Q: What does GGA-PBEsol give for orthorhombic ordered ScAs0.5Sb0.5 [Imma, No. 74]?
A: The average volume per atom is 22.2 Å³/atom.

Task: estimate the MEAM (force field) result for rhombohedral Mn2Fe2Co3 [R3m, No. 160].
Answer: c44 50.71 GPa, Poisson's ratio (Voigt–Reuss–Hill average) 0.348, longitudinal wave speed cL in a polycrystal 5.713 km s⁻¹, transverse wave speed cT in a polycrystalline solid 2.758 km s⁻¹ and θD from elastic constants 406.9 K

Task: estimate the GGA-PBEsol result for orthorhombic Hf3NbCN2 [Imm2, No. 44] (+0.5% uniaxial strain along [001]).
Answer: D(E) averaged from about 0.2 eV below to about 0.2 eV above EF 0.431 states/eV per atom, strain energy 0.357 meV atom⁻¹ and uniaxial stress (tension positive) 1.988 GPa

Task: estimate the GGA-PBEsol result for orthorhombic K2Pd2CoS4 [Fmmm, No. 69] (no spin).
Answer: D(E) averaged from about 0.4 eV below to about 0.4 eV above EF 0.582 states/eV per atom and energy relative to the ferromagnetically initialized state 232.2 meV per Co atom